Simulation summary

Crystal  Symmetry  System  Theory  Remark  Result
alpha-quartz SiO$_2$  P3$_2$21, no. 154  complex of carbon replacing oxygen and sulfur replacing oxygen, charge +1, spin 1/2, about C1 symmetry, nucleus: O with 2 Si at 1.61 to 1.62 Å, 2.69 Å from the atom with the most spin  r²SCAN on HSE06 geometries  in a test radical the isotropic part was over 25% off the all-electron value  ¹⁷O isotropic hyperfine coupling constant -6.42 MHz; ¹⁷O dipolar hyperfine coupling T (A∥ = a$_{iso}$ + 2T) -5.23 MHz
tetragonal (P42/nmc) ZrO2 with In on 6.25% of the cation sites and compensating vacancies on 1.56% of the O sites  -  clamped to the polar phase's (111) plane at -2% biaxial strain, in its own lowest orientation, one quasi-random Zr30In2O63 cell  r2SCAN  the same calculation in r2SCAN+rVV10 missed its lab check  ΔE vs. polar Pca21 film -5.5 meV per formula unit
clean 2×1-reconstructed Si(001) surface  -  band of the Si-Si stretch of SiH bonded to two Cl and Si (mixed with the symmetric Si-Cl stretch of Cl bonded to Si; motion of the slab's own bonds; one mode per cell) at the reacting site after the step SiH2Cl2(g) → SiHCl2* + H* (at the two atoms of one dimer (bare Si and bare Si)), computational cell 2.4 nm² in area  rev-vdW-DF2  not checked against measurements; the product may have lower forms  IR band intensity per simulation cell (electric field along the surface normal) 7.2 km/mol
amorphous indium-gallium oxide (1:1 In:Ga)  -  In atom (bonded to 6 O; 3.06 Å from the defect) at interstitial H (charge -1; as a hydroxyl; nearest metals Ga at 2.6 Å, In at 2.7 Å, In at 2.9 Å, In at 2.9 Å and Ga at 2.9 Å)  r2SCAN  not checked against measurements; a learned potential made the glass; metals trap two of the electrons, and in HSE06 such forms are almost never as stable as charge +1; without the cell's charged background, about 0.2 eV higher per unit of positive charge; with the core hole its sign may differ  In 1s BE shift (initial state only) vs. mean In BE of the defect-free film -0.28 eV; ΔE$_B$(In 1s, initial state) with respect to the same site in the defect-free cell 0.25 eV
gaseous GeH3(hmds)  -  name: (bis(trimethylsilyl)amino)germane  ωB97M-V without VV10//ωB97X-D3(BJ)  not checked against measurements  electronic contribution to the mean static polarizability 23.7 Å³
the reaction IrCp(CO)2* → Ir(cyclo[CCHCHCHCH])(CO)2* + H* on Ir(111) precovered with 5.6 NH per nm²  -  1.61 nm² cell  rev-vdW-DF2  this method missed its lab check on clean surfaces' barriers; the layer rearranges into a lower form than its reference; the layer has a lower arrangement that the search missed; counts from the reactant's rearranged layer; the top may be too high, as its layer is in a higher form than the reactant's; the search may have missed a lower arrangement of the layer  barrier height from the adsorbed reactant to the transition state 1.38 eV
m-HfO$_2$  -  complex of tin replacing hafnium and a native oxygen interstitial, charge -1, spin 1/2, about C1 symmetry, nucleus: Hf with 8 O at 2.06 to 2.32 Å, 2.1 Å from the atom with the most spin  HSE06  this charge is never the stable one  Voronoi spin population of the atom -0.016 electrons; spin-up minus spin-down s occupation in the atom's PAW sphere -0.001 electrons; local p-channel spin population (PAW-sphere projection) -0.001 electrons; integrated d spin density inside the atomic PAW sphere -0.016 electrons
β-Si$_3$N$_4$(0001) with 6.0 NH$_2$/nm² and 6.0 NH/nm²  -  band of the Mo-N stretch of N bonded to Mo and Si (mixed with the Si-N stretch of N bonded to Mo and Si; twist of NH2 bonded to two Si; one mode per cell) at the reacting site after the step N-MoF5* + NH3 → N-MoF4(NH2)* + HF (earlier: MoF6 binds at N-H and loses F as HF; one surface proton had also moved), computational cell 1.5 nm² in area  PBEsol  not checked against measurements; the product may have lower forms; rough, from few k-points  per-cell infrared absorption intensity summed over x and y in the surface plane 130 km/mol
MgO  -  iron replacing magnesium, charge -1, spin 3/2, about D2h symmetry  HSE06  -  net unpaired spin on all iron atoms combined 2.85 electrons; net unpaired spin on all magnesium atoms combined -0.01 electrons; net unpaired spin on all oxygen atoms combined 0.15 electrons
RhSi  Pnma, no. 62  Ar$_\text{i}$ diffusion, Ar on a Si site with the Si atom pushed out at rest, highest saddle for 3D diffusion, Ar coordinated by 3 Rh and 3 Si, host Rh and Si displaced from lattice sites  r2SCAN  -  d$_{min}$(Ar-Rh) 2.30 Å; d$_{min}$(Ar-Si) 2.59 Å; Ar offset from the closest perfect-lattice Si position (a vacancy) 1.06 Å; distance from Ar to the nearest Rh vacancy 1.5 Å
γ-InSe (R3m) doped with Ge on 3.12% of the In sites (5.3×10²⁰ cm⁻³)  -  bulk layered host, neutral dopants in periodic supercell geometry at the site neighboring 3 Se and 1 In (top half of the layer in z), lattice held at undoped r2SCAN+rVV10 values, site sym. 3m, w/o SOC  TASK on r²SCAN+rVV10 geometries  not checked against measurements; another form is close in energy, and other methods may prefer it  total moment μ$_{tot}$ per dopant 1 Bohr magnetons; local spin moment m_Ge 0.17 Bohr magnetons; mag. moment on the atoms bonded to Ge 0.32 Bohr magnetons
reaction [Sc(C$_2$HO$_4$)(H$_2$O)$_5$]²⁺ ⇌ [Sc(C$_2$O$_4$)(H$_2$O)$_5$]⁺ + H⁺ in aqueous solution  -  ligand, in any protonation state: oxalate  r²SCAN-D4/SMD//B3LYP-D4 with no outer waters and a literature proton hydration energy  the same calculation in ωB97M-V/SMD missed its lab check; the method's mean absolute error on like measurements is 4.0 log units  pK_a at 25 °C -4.9
zinc-blende SiGe  -  complex of boron replacing germanium and phosphorus replacing silicon, an ordered alloy, charge 0, C3v symmetry, local vibrational mode: the 5th highest of 5, in a phonon gap  r2SCAN  -  proportion of the vibrational mode's kinetic energy localised on the phosphorus of the defect 0.38; proportion of the vibrational mode's kinetic energy localised on the boron of the defect 0.11; kinetic energy fraction of the mode localised on the largest contributor of the 3 Ge neighbours at 2.45 Å from the defect P 0.05; 2nd highest kinetic energy distribution (KED) fraction among the 3 germanium atoms 2.45 Å from the defect's phosphorus 0.05; squared amplitude of the normalised mass-weighted eigenvector on a Ge atom 2.45 Å from the defect P, 3rd largest of 3 such values 0.05; kinetic energy fraction of the mode localised on the largest contributor of the 3 Si neighbours at 2.12 Å from the defect B 0.04
unsupported 6-cation-layer ZrO$_2$ (111) slab cleaved from the monoclinic P21/c phase  -  clean surfaces, 2 Gd substituting for Zr and 1 O vacancy per 49 Å² cell, dopants in the surface cation layer  PBEsol on r²SCAN+rVV10 geometries  not checked against measurements  E$_{sol}$ (from bixbyite Gd$_2$O$_3$, releasing m-ZrO$_2$) -0.272 eV per Gd; doping-induced change in the vacuum level difference (dopant-side surface minus opposite surface) -0.28 eV
Al$_{0.25}$Ga$_{0.75}$N/GaN(0001) with the Al$_{0.25}$Ga$_{0.75}$N coherently strained to the substrate  -  Ga atom (bonded to 1 H at 1.83 Å and 4 N at 1.97 to 2.03 Å; bonded to the added H; 1.6 Å into the GaN from the interface at the N face (000-1) of GaN) at interstitial H (charge -1; 2.3 Å into the GaN from the interface at the N face (000-1) of GaN) in a stack  HSE06  one small model of the interface; the alloy is an ordered stand-in  ground-state IAO charge of Ga 0.83 e
amorphous Si$_2$N$_2$O surface with 1.7 NH$_2$/nm², 3.4 OH/nm² and 3.4 NH/nm²  -  etch step (*N)(*O)2SiF + H2O(g) → (*N)(*O)SiF(OH) + *OH (H2O breaking the Si-O back bond), Si bound before reaction to one F (1.59 Å), two O (1.62 and 1.62 Å) and one N (1.70 Å), of which the 1.62 Å bond breaks, 1.18 nm² in-plane cell  HSE06-D3(BJ)//r²SCAN+rVV10  one patch of a glass that a learned potential made; one site of one small amorphous model; the surface is metastable, as it has a lower form  theoretical E$_g$ of the thin slab before reaction, surface states included 5.28 eV; energy of the highest occupied state of the initial slab, referenced to vacuum -6.67 eV; lowest unoccupied level of the slab relative to the vacuum level before reaction -1.39 eV